Relaxed structures from a DFT study of the reaction Ni(CH2CHCH2)2* → Ni(CH2CHCH2)* + CH2CHCH2* on Ni/Si-terminated NiSi(111) precovered with 2.6 H per nm²

They can include metastable forms and reference structures, such as a clean host or a free molecule. Learned potentials proposed many of the starting structures, and made any amorphous part.

A slab (H3Ni42Si48), relaxed in rev-vdW-DF2 with the first 51 atoms held:
93
Lattice="12.2077 0 0 -3.6401 9.4845 0 0 0 25" pbc="T T F"
Si 10.925 0.632 6
Si 5.643 3.794 6
Si 0.36 6.955 6
Ni 10.224 2.833 6.214
Ni 4.942 5.995 6.214
Ni -0.341 9.156 6.214
Si 5.426 0.475 6.349
Si 0.144 3.637 6.349
Si 7.069 6.798 6.349
Si 1.746 1.488 6.425
Si 8.671 4.65 6.425
Si 3.389 7.811 6.425
Ni 3.874 2.291 6.56
Ni -1.409 5.453 6.56
Ni 5.516 8.614 6.56
Si 8.455 1.331 6.774
Si 3.172 4.492 6.774
Si -2.11 7.654 6.774
Ni 6.365 2.25 7.511
Ni 1.083 5.412 7.511
Ni 8.008 8.573 7.511
Ni -0.119 1.743 7.78
Ni 6.806 4.905 7.78
Ni 1.523 8.066 7.78
Si 9.998 2.662 8.517
Si 4.716 5.824 8.517
Si -0.567 8.985 8.517
Ni 2.372 1.702 8.731
Ni 9.297 4.863 8.731
Ni 4.015 8.025 8.731
Si 6.102 0.357 8.942
Si 4.499 2.505 8.866
Si 0.82 3.518 8.942
Si -0.783 5.667 8.866
Si 7.745 6.68 8.942
Si 6.142 8.828 8.866
Ni 8.229 1.16 9.077
Ni 2.947 4.321 9.077
Ni -2.336 7.483 9.077
Si 0.603 0.2 9.291
Si 7.528 3.361 9.291
Si 2.246 6.522 9.291
Ni 10.721 1.119 10.028
Ni 5.438 4.28 10.028
Ni 0.156 7.441 10.028
Ni 4.236 0.612 10.296
Ni -1.046 3.773 10.296
Ni 5.879 6.934 10.296
Si 2.147 1.531 11.033
Si 9.072 4.692 11.033
Si 3.789 7.854 11.033
Ni 6.723 0.562 11.242
Ni 8.349 6.891 11.239
Ni 1.424 3.731 11.266
Si 8.861 1.355 11.422
Si 3.574 4.514 11.432
Si -1.714 7.665 11.411
Si 5.163 2.376 11.463
Si -0.123 5.545 11.472
Si 6.804 8.707 11.455
Ni 0.374 0.007 11.583
Ni 7.308 3.197 11.617
Ni 2.024 6.332 11.582
Si -0.315 2.221 11.764
Si 6.61 5.388 11.767
Si 1.322 8.546 11.79
Ni -0.789 9.453 12.521
Ni 9.772 3.133 12.581
Ni 4.501 6.297 12.588
Ni -2.022 5.788 12.835
Ni 4.93 8.938 12.827
Ni 3.275 2.611 12.857
Si 6.546 0.22 13.639
Si 8.178 6.666 13.623
Ni 5.708 2.463 13.677
Si 1.225 3.439 13.667
Ni 0.442 5.673 13.682
Ni 7.372 8.841 13.678
Si 0.954 0.017 13.929
Ni -0.477 1.83 13.929
Ni 6.466 4.955 13.949
Si 2.578 6.362 13.945
Si 9.54 1.194 14.023
Si 7.853 3.011 13.964
Si 4.235 4.372 14.017
Si -1.07 7.546 14.025
Ni 1.131 8.161 13.977
Si 4.183 0.879 14.226
Si -1.158 4.114 14.264
Si 5.788 7.269 14.273
H 7.781 4.428 14.833
H -1.564 4.13 15.714
H 5.406 7.292 15.728
